Computed values

KNpTeSe in R3m by r2SCAN+rVV10 => volume per atom 33.7 Å³/atom
Zr₃Pd₂Al₇ in R3̄m by DFT-r2SCAN => main component V_zz of the EFG tensor at Pd 1.29 ×10²¹ V/m², (V_xx − V_yy)/V_zz at the Pd site 0.00, magnitude of the Pd quadrupole coupling constant 20.6 MHz, max. NQR freq. (Pd) 6.18 MHz
Ge₃(PO₄)F₃ in P1 by DFT-r2SCAN => band gap E_g neglecting spin-orbit coupling (r2SCAN) 4.58 eV
PtS4F in P-1 by r2SCAN with spin–orbit coupling => valence-band spin-splitting energy 0.00 meV, spin-splitting coefficient α_VB 0.00 eV Å, spin splitting of the conduction band 0.00 meV, coefficient α of the linear-in-k spin splitting in the conduction band 0.00 eV Å
Sc₃MgIr₂ in P4/mmm by DFT-r2SCAN => small-sphere absorption in water over the 400–700 nm range 20 μm²/μm³, small-sphere absorption in water over the 700–1350 nm range 5.1 μm²/μm³
Li₄CuOsO₆ in C2 by DFT-r2SCAN => volume per atom 8.8 Å³/atom
La₃CoBi in Cmmm by r2SCAN+rVV10 => La 5d orbital occupancy per atom 2.3, occupied La 5d band centre relative to E_F -1.88 eV, La 4f orbital occupancy per atom 0.2, occupied La 4f band centre relative to E_F -1.37 eV, Co 3d orbital occupancy per atom 7.9, occupied Co 3d band centre relative to E_F -1.88 eV
Cs2RbCoCl6 in Fm-3m by r2SCAN+U+rVV10 => Co–Cl nearest-neighbor distance 2.26 Å, Rb–Cl nearest-neighbor distance 3.03 Å, Cs–Cl nearest-neighbor distance 3.76 Å
OsO₄ in I4̄2m by r2SCAN+rVV10 => elastic modulus c11 31.8 GPa, elastic modulus c12 1.6 GPa, elastic modulus c13 11.9 GPa, elastic modulus c33 29.9 GPa, elastic modulus c44 14.1 GPa, elastic modulus c66 7.6 GPa
LaIrAuSn₂ in P2₁/m by DFT-r2SCAN => volume per atom 23.1 Å³/atom
Sr₃Ga₂Ge₄ in C2/m by DFT-r2SCAN => main component V_zz of the EFG tensor at Ga 1.19 ×10²¹ V/m², (V_xx − V_yy)/V_zz at the Ga site 0.23, magnitude of the Ga quadrupole coupling constant 4.93 MHz, max. NQR freq. (Ga) 2.49 MHz
Cs2Cu(SeO4)2·4H2O in P21/c by r2SCAN shifted to the HSE06 gap => absorption threshold for vertical transitions at α = 1 μm⁻¹ 4.81 eV, computed excess of the optical onset over the energy gap 0.13 eV, absorption threshold for vertical transitions at α = 10 μm⁻¹ 6.25 eV, optical absorption coefficient for vertical transitions at a wavelength of 589 nm 0.00 per μm, ideal solar cell efficiency η (thickness L = 0.5 μm, direct absorption) 0.0 %